Calculated properties

monoclinic HfO2 in No. 14, complex formed by Ca replacing Hf and Ca replacing Hf
functional: HSE06
remark: the host may rearrange around Ca_Hf–Ca_Hf(0)
net magnetic moment of the defect with charge 0: 0 μ_B